Formula & Symmetry & Case & Theory & EA − EV for Ag [eV] & min(ET − EV, EC − ET) for the deepest defect level [eV] \\
\hline
CdGa2SiP4 & Pmn21 & silver on the cadmium site & r2SCAN+rVV10, against HSE06's band edges & 0.11 & 0.11 \\
BaSiS3 & Pnma & silver on the barium site & r2SCAN, against HSE06's band edges & 0.84 & 0.84 \\
BeSe & P63mc & Ag on Be's site & r2SCAN, against HSE06's band edges & 0.92 & 0.92 \\